DFT results

formula, system, theory, remark, result
"S on a grain-boundary Al site in L12 Al3Sc (Σ11 symmetric tilt, plane (113), axis [1-10])", "replacing Al at the most open boundary site, coverage of one solute atom per 1.11 nm²", r2SCAN meta-GGA, not checked against measurements, E_seg vs. substitutional solute in bulk Al3Sc (E_seg < 0: segregation favored) -1.01 eV
Cu-for-Al substitution at the CSL interface of Al3Sc(111) and Ti-terminated TiN(111), "one impurity atom per 0.87 nm², near-coincidence match of 1:4 surface cells, in-plane rotation 0°, misfit accommodated by straining TiN -3.4% and -3.4%", r2SCAN meta-GGA, "not checked against measurements; an idealized interface, with no sites tried inside the TiN", energy change on moving the solute from a substitutional site in bulk Al3Sc to the most stable segregation site 0.21 eV